PBEsol on r²SCAN+rVV10 geometries predicts that C in place of N at the 180° domain wall on (21-30) in wurtzite AlN (an IDB* with a kink every 2½ cells, whose step moves those kinks, at +4% biaxial strain across the polar axis, charge -1, one defect per 83 Å² of wall) (remark: not checked against measurements; uncorrected for its images' field, which can attract the wall) has a barrier to the wall stepping through the defect in the more favourable direction of 0.433 eV, an activation energy for the domain wall to step through the defect (harder direction) of 0.434 eV, a maximum cumulative energy rise as the domain wall passes the defect, easier direction of 0.649 eV and a largest overall uphill energy for the domain wall to get past the defect, harder of the two directions of 0.659 eV.
PBEsol on r²SCAN+rVV10 geometries predicts that a vacancy of N at the 180° domain wall on (10-10) in wurtzite GaN (the zigzag inversion boundary IDB*, charge +1, one defect per 99 Å² of wall, wall moving held flat) (remark: not checked against measurements; uncorrected for its images' field, which can attract the wall) has a barrier to the wall stepping through the defect in the more favourable direction of 2.813 eV, an activation energy for the domain wall to step through the defect (harder direction) of 2.997 eV, a maximum cumulative energy rise as the domain wall passes the defect, easier direction of 3.541 eV and a largest overall uphill energy for the domain wall to get past the defect, harder of the two directions of 3.548 eV.
LDA on r²SCAN+rVV10 geometries predicts that Y_Hf at the 180° domain wall on (010) in polar orthorhombic HfO2 (space group Pca2_1) (with the tetragonal pattern reversed and the polar layers in register, which is locally Pbca, charge -1, defect at (0, 0, 0) of the non-polar parent's cell, one defect per 53 Å² of wall, wall moving with oxygen crossing the cation plane) (remark: not checked against measurements; uncorrected for its images' field, which can attract the wall) has a barrier to the wall stepping through the defect in the more favourable direction of 0.897 eV, an activation energy for the domain wall to step through the defect (harder direction) of 0.943 eV, a maximum cumulative energy rise as the domain wall passes the defect, easier direction of 0.919 eV and a largest overall uphill energy for the domain wall to get past the defect, harder of the two directions of 0.956 eV.
LDA on r²SCAN+rVV10 geometries gives Lu_Ga at the 180° (21-30) domain wall in wurtzite GaN (an IDB* with a kink every 2½ cells, whose step moves those kinks, charge 0, one defect per 87 Å² of wall) (remark: not checked against measurements) a barrier to the wall stepping through the defect in the more favourable direction of 0.891 eV, an activation energy for the domain wall to step through the defect (harder direction) of 0.901 eV, a maximum cumulative energy rise as the domain wall passes the defect, easier direction of 1.259 eV, a largest overall uphill energy for the domain wall to get past the defect, harder of the two directions of 1.321 eV and a ΔE‡ for motion of the undefected domain wall, same area of wall of 1.146 eV.
r²SCAN+rVV10 gives Ta_Hf at the 180° domain wall on (010) in polar orthorhombic HfO2 (space group Pca2_1) (with the tetragonal pattern reversed and the polar layers in register, which is locally Pbca, charge +1, defect at (0, 0, 0) of the non-polar parent's cell, one defect per 53 Å² of wall, wall moving with oxygen crossing the cation plane) (remark: not checked against measurements; uncorrected for its images' field, which can attract the wall) a barrier to the wall stepping through the defect in the more favourable direction of 0.917 eV, an activation energy for the domain wall to step through the defect (harder direction) of 0.925 eV, a maximum cumulative energy rise as the domain wall passes the defect, easier direction of 0.953 eV and a largest overall uphill energy for the domain wall to get past the defect, harder of the two directions of 0.953 eV.
LDA on r²SCAN+rVV10 geometries gives W_Hf at the 180° domain wall on (100) in polar orthorhombic Hf0.5Zr0.5O2 (space group Pca2_1) (with the tetragonal pattern reversed and the polar layers in register, cations ordered in planes that alternate along c, charge +2, defect at (0, 0, 0) of the non-polar parent's cell, one defect per 51 Å² of wall, wall moving with oxygen crossing the cation plane) (remark: not checked against measurements; uncorrected for its images' field, which can attract the wall) a barrier to the wall stepping through the defect in the more favourable direction of 0.186 eV, an activation energy for the domain wall to step through the defect (harder direction) of 0.307 eV, a maximum cumulative energy rise as the domain wall passes the defect, easier direction of 0.315 eV and a largest overall uphill energy for the domain wall to get past the defect, harder of the two directions of 0.315 eV.
PBEsol on r²SCAN+rVV10 geometries gives Si_Al at the 180° (21-30) domain wall in wurtzite AlN (an IDB* with a kink every 2½ cells, whose step moves those kinks, at +2% biaxial strain across the polar axis, charge +1, one defect per 82 Å² of wall) (remark: not checked against measurements; uncorrected for its images' field, which can attract the wall) a barrier to the wall stepping through the defect in the more favourable direction of 1.283 eV, an activation energy for the domain wall to step through the defect (harder direction) of 1.284 eV, a maximum cumulative energy rise as the domain wall passes the defect, easier direction of 1.314 eV and a largest overall uphill energy for the domain wall to get past the defect, harder of the two directions of 1.369 eV.
LDA on r²SCAN+rVV10 geometries gives a vacancy of O at the 180° domain wall on (010) in polar orthorhombic (Pca21) HfO2 (with the tetragonal pattern reversed and the polar layers in register, which is locally Pbca, charge 0, defect at (0.25, 0.25, 0.25) of the non-polar parent's cell, 4-fold O site, one defect per 53 Å² of wall, wall moving with oxygen staying in its cation tetrahedron) (remark: not checked against measurements) a barrier to the wall stepping through the defect in the more favourable direction of 1.968 eV, an activation energy for the domain wall to step through the defect (harder direction) of 1.979 eV, a maximum cumulative energy rise as the domain wall passes the defect, easier direction of 2.014 eV, a largest overall uphill energy for the domain wall to get past the defect, harder of the two directions of 2.020 eV and a ΔE‡ for motion of the undefected domain wall, same area of wall of 1.975 eV.
LDA on r²SCAN+rVV10 geometries predicts that K-for-Pb substitution at the (100) 180° domain wall of tetragonal PbTiO3 (with a and b clamped to SrTiO3, charge -1, defect at (0, 0, 0) of the non-polar parent's cell, one defect per 65 Å² of wall, wall moving held flat) (remark: not checked against measurements; uncorrected for its images' field, which can attract the wall; may not be converged with the cell's length) has a barrier to the wall stepping through the defect in the more favourable direction of 0.273 eV, an activation energy for the domain wall to step through the defect (harder direction) of 0.417 eV, a maximum cumulative energy rise as the domain wall passes the defect, easier direction of 0.531 eV and a largest overall uphill energy for the domain wall to get past the defect, harder of the two directions of 0.532 eV.
LDA on r²SCAN+rVV10 geometries predicts that Nb_Hf at the 180° domain wall on (010) in polar orthorhombic HfO2 (space group Pca2_1) (with the tetragonal pattern reversed and the polar layers in register, which is locally Pbca, charge +1, defect at (0, 0, 0) of the non-polar parent's cell, one defect per 53 Å² of wall, wall moving with oxygen crossing the cation plane) (remark: not checked against measurements; uncorrected for its images' field, which can attract the wall) has a barrier to the wall stepping through the defect in the more favourable direction of 0.867 eV, an activation energy for the domain wall to step through the defect (harder direction) of 0.883 eV, a maximum cumulative energy rise as the domain wall passes the defect, easier direction of 0.953 eV and a largest overall uphill energy for the domain wall to get past the defect, harder of the two directions of 0.954 eV.
HSE06 on r²SCAN+rVV10 geometries predicts that Zr_Al at the 180° (11-20) domain wall in wurtzite AlN (the armchair inversion boundary, charge +1, one defect per 107 Å² of wall, wall moving held flat) (remark: not checked against measurements; uncorrected for its images' field, which can attract the wall) has a barrier to the wall stepping through the defect in the more favourable direction of 1.711 eV, an activation energy for the domain wall to step through the defect (harder direction) of 1.711 eV, a maximum cumulative energy rise as the domain wall passes the defect, easier direction of 2.082 eV and a largest overall uphill energy for the domain wall to get past the defect, harder of the two directions of 2.082 eV.
PBEsol on r²SCAN+rVV10 geometries gives Lu_Al at the 180° (10-10) domain wall in wurtzite AlN (the zigzag inversion boundary IDB*, charge 0, one defect per 93 Å² of wall, wall moving held flat) (remark: not checked against measurements) a barrier to the wall stepping through the defect in the more favourable direction of 2.938 eV, an activation energy for the domain wall to step through the defect (harder direction) of 3.035 eV, a maximum cumulative energy rise as the domain wall passes the defect, easier direction of 2.995 eV, a largest overall uphill energy for the domain wall to get past the defect, harder of the two directions of 3.035 eV and a ΔE‡ for motion of the undefected domain wall, same area of wall of 2.868 eV.
r²SCAN on r²SCAN+rVV10 geometries gives Ta_Ga at the 180° (21-30) domain wall in wurtzite GaN (an IDB* with a kink every 2½ cells, whose step moves those kinks, charge +2, one defect per 87 Å² of wall) (remark: not checked against measurements; uncorrected for its images' field, which can attract the wall) a barrier to the wall stepping through the defect in the more favourable direction of 0.707 eV, an activation energy for the domain wall to step through the defect (harder direction) of 0.711 eV, a maximum cumulative energy rise as the domain wall passes the defect, easier direction of 1.334 eV and a largest overall uphill energy for the domain wall to get past the defect, harder of the two directions of 1.334 eV.
PBEsol on r²SCAN+rVV10 geometries predicts that N-for-O substitution at the (100) 180° domain wall of tetragonal PbTiO3 (with a and b clamped to SrTiO3, charge -1, defect at (0.5, 0, 0.5) of the non-polar parent's cell, one defect per 65 Å² of wall, wall moving held flat) (remark: not checked against measurements; uncorrected for its images' field, which can attract the wall) has a barrier to the wall stepping through the defect in the more favourable direction of 0.322 eV, an activation energy for the domain wall to step through the defect (harder direction) of 0.322 eV, a maximum cumulative energy rise as the domain wall passes the defect, easier direction of 0.364 eV and a largest overall uphill energy for the domain wall to get past the defect, harder of the two directions of 0.365 eV.
r²SCAN+rVV10 predicts that N-for-O substitution at the (100) 180° domain wall of tetragonal BaTiO3 (with a and b clamped to SrTiO3, charge -1, defect at (0.5, 0.5, 0) of the non-polar parent's cell, one defect per 65 Å² of wall, wall moving held flat) (remark: not checked against measurements; uncorrected for its images' field, which can attract the wall) has a barrier to the wall stepping through the defect in the more favourable direction of 0.263 eV, an activation energy for the domain wall to step through the defect (harder direction) of 0.263 eV, a maximum cumulative energy rise as the domain wall passes the defect, easier direction of 0.304 eV and a largest overall uphill energy for the domain wall to get past the defect, harder of the two directions of 0.305 eV.
LDA on r²SCAN+rVV10 geometries predicts that In in place of Al at the 180° domain wall on (11-20) in wurtzite AlN (the armchair inversion boundary, charge 0, one defect per 107 Å² of wall, wall moving held flat) (remark: not checked against measurements) has a barrier to the wall stepping through the defect in the more favourable direction of 1.908 eV, an activation energy for the domain wall to step through the defect (harder direction) of 1.908 eV, a maximum cumulative energy rise as the domain wall passes the defect, easier direction of 2.145 eV, a largest overall uphill energy for the domain wall to get past the defect, harder of the two directions of 2.145 eV and a ΔE‡ for motion of the undefected domain wall, same area of wall of 1.946 eV.
LDA on r²SCAN+rVV10 geometries predicts that As in place of N at the 180° domain wall on (10-10) in wurtzite GaN (the zigzag inversion boundary IDB*, charge 0, one defect per 99 Å² of wall, wall moving held flat) (remark: not checked against measurements) has a barrier to the wall stepping through the defect in the more favourable direction of 3.524 eV, an activation energy for the domain wall to step through the defect (harder direction) of 3.557 eV, a maximum cumulative energy rise as the domain wall passes the defect, easier direction of 3.679 eV, a largest overall uphill energy for the domain wall to get past the defect, harder of the two directions of 3.702 eV and a ΔE‡ for motion of the undefected domain wall, same area of wall of 3.459 eV.
r²SCAN on r²SCAN+rVV10 geometries gives O_N at the 180° (21-30) domain wall in wurtzite AlN (an IDB* with a kink every 2½ cells, whose step moves those kinks, charge +1, one defect per 123 Å² of wall) (remark: not checked against measurements; uncorrected for its images' field, which can attract the wall) a barrier to the wall stepping through the defect in the more favourable direction of 1.125 eV, an activation energy for the domain wall to step through the defect (harder direction) of 1.128 eV, a maximum cumulative energy rise as the domain wall passes the defect, easier direction of 1.661 eV and a largest overall uphill energy for the domain wall to get past the defect, harder of the two directions of 1.677 eV.
r²SCAN+rVV10 gives N_O at the 180° domain wall on (110) in polar orthorhombic Hf0.5Zr0.5O2 (space group Pca2_1) (with the tetragonal pattern reversed and the polar layers in register, cations ordered in planes that alternate along c, charge -1, defect at (0.25, 0.25, 0.25) of the non-polar parent's cell, 4-fold O site, one defect per 74 Å² of wall, wall moving with oxygen crossing the cation plane) (remark: not checked against measurements; depends on the cell's width; uncorrected for its images' field, which can attract the wall) a barrier to the wall stepping through the defect in the more favourable direction of 0.113 eV, an activation energy for the domain wall to step through the defect (harder direction) of 0.319 eV, a maximum cumulative energy rise as the domain wall passes the defect, easier direction of 0.400 eV and a largest overall uphill energy for the domain wall to get past the defect, harder of the two directions of 0.420 eV.
r²SCAN+rVV10 predicts that La_Hf at the 180° domain wall on (010) in polar orthorhombic Hf0.5Zr0.5O2 (space group Pca2_1) (with the tetragonal pattern kept and the polar layers in register, cations ordered in planes that alternate along c, at +1% biaxial strain across the polar axis, charge -1, defect at (0, 0, 0) of the non-polar parent's cell, one defect per 53 Å² of wall, wall moving with oxygen staying in its cation tetrahedron) (remark: not checked against measurements; uncorrected for its images' field, which can attract the wall) has a barrier to the wall stepping through the defect in the more favourable direction of 0.092 eV, an activation energy for the domain wall to step through the defect (harder direction) of 0.351 eV, a maximum cumulative energy rise as the domain wall passes the defect, easier direction of 0.352 eV and a largest overall uphill energy for the domain wall to get past the defect, harder of the two directions of 0.430 eV.
LDA on r²SCAN+rVV10 geometries gives Hf_Al at the 180° (10-10) domain wall in wurtzite AlN (the zigzag inversion boundary IDB*, at +4% biaxial strain across the polar axis, charge +1, one defect per 94 Å² of wall, wall moving held flat) (remark: not checked against measurements; uncorrected for its images' field, which can attract the wall) a barrier to the wall stepping through the defect in the more favourable direction of 1.564 eV, an activation energy for the domain wall to step through the defect (harder direction) of 1.645 eV, a maximum cumulative energy rise as the domain wall passes the defect, easier direction of 1.939 eV and a largest overall uphill energy for the domain wall to get past the defect, harder of the two directions of 1.966 eV.
PBEsol on r²SCAN+rVV10 geometries gives Ce_Al at the 180° (10-10) domain wall in wurtzite AlN (the zigzag inversion boundary IDB*, charge +1, one defect per 93 Å² of wall, wall moving held flat) (remark: not checked against measurements; uncorrected for its images' field, which can attract the wall) a barrier to the wall stepping through the defect in the more favourable direction of 2.613 eV, an activation energy for the domain wall to step through the defect (harder direction) of 2.749 eV, a maximum cumulative energy rise as the domain wall passes the defect, easier direction of 2.981 eV and a largest overall uphill energy for the domain wall to get past the defect, harder of the two directions of 3.019 eV.
r²SCAN on r²SCAN+rVV10 geometries gives Mg-for-Ti substitution at the (100) 180° domain wall of tetragonal PbTiO3 (with a and b clamped to SrTiO3, charge -2, defect at (0.5, 0.5, 0.5) of the non-polar parent's cell, one defect per 65 Å² of wall, wall moving held flat) (remark: not checked against measurements; uncorrected for its images' field, which can attract the wall) a barrier to the wall stepping through the defect in the more favourable direction of 0.182 eV, an activation energy for the domain wall to step through the defect (harder direction) of 0.182 eV, a maximum cumulative energy rise as the domain wall passes the defect, easier direction of 0.522 eV and a largest overall uphill energy for the domain wall to get past the defect, harder of the two directions of 0.522 eV.
HSE06 on r²SCAN+rVV10 geometries gives Al_Zn at the 180° (21-30) domain wall in wurtzite ZnO (an IDB* with a kink every 2½ cells, whose step moves those kinks, charge +1, one defect per 89 Å² of wall) (remark: not checked against measurements; uncorrected for its images' field, which can attract the wall) a barrier to the wall stepping through the defect in the more favourable direction of 0.652 eV, an activation energy for the domain wall to step through the defect (harder direction) of 0.654 eV, a maximum cumulative energy rise as the domain wall passes the defect, easier direction of 0.652 eV and a largest overall uphill energy for the domain wall to get past the defect, harder of the two directions of 0.721 eV.